DFT results

crystal  symmetry  system  method  remark  electron effective mass m* [m0]  experimental value
Kr  Im-3m  -  r²SCAN+D3(BJ)  -  0.48  Kr (solid, Fm-3m): electron mass 0.5 m_e (from Wannier series of methyl iodide impurity, impurity absorption spectra)
MgTiCl6  P-3  -  HISS  -  3.09  -
YLuH2O2S2  Pm  -  HSE  -  1.32  -
C6H8N2O2  P21/c  at 8 GPa  r²SCAN+rVV10  -  2.02  -
zinc-blende AlN  -  at 9 GPa  SCAN+rVV10  -  0.37  -
GaSeS  P1  -  GGA-PBEsol  -  0.23  -
ScHSSe  Cmc21  -  LDA  -  1.16  -
Mg3Cd2HgSe6  P3m1  at 2 GPa  SCAN  -  0.13  -
NaSbV4O12  P-1  +1% biaxial strain in the (001) plane  GGA-PBEsol  -  3.37  -
CsBiCl6  R-3m  -  GGA-PBEsol  -  0.49  -
BaPb2Te2Se  Immm  on the lattice of SrPb2Te2Se  r²SCAN  -  0.20  -
Sr2TeSe2  I4/mmm  at 1 GPa  vdW-DF-cx  -  0.28  -
Mg2ZnHgSSe3  Pm  at 2 GPa  optB88-vdW  -  0.12  -
NaMgBiI6  P312  -  LDA  doubtful  0.79  -
C8H26Al2N4  P-1  +2% biaxial strain in the (001) plane, other dimensions held  rVV10  -  1.22  -
Na3Ba3Sb2Bi  P-62m  at 3 GPa  vdW-DF3-opt2  -  0.22  -
SiC  P3m1  +2.25% shear strain between [11-20] and [0001]  GFN1-xTB (tight binding)  -  0.60  unstrained SiC (α, wurtzite, P63mc): electron mass 0.6 m_e
Mg3CdZn3O7  R3m  -  r²SCAN  -  0.31  -
TlGaF6  R-3  -  HSE  -  0.54  -
SrZrO3  Cmcm  +3.6% shear strain between [100] and [001]  r²SCAN  -  0.62  -
Ga2Se3  P61  -  r²SCAN  -  0.18  -
LiCaLuF6  P3  +1.6% uniaxial strain along [1-100], other dimensions held  r²SCAN  doubtful: the differences between the cells may be largely numerical noise or rounding  0.58  -
Ga2Se2Te  I41md  +1.5% biaxial strain in the (001) plane, other dimensions held  r²SCAN+D3(BJ)  doubtful  0.20  -
MgHgZn2TeSe3  Cm  +3% biaxial strain in the (001) plane  r²SCAN  -  0.12  -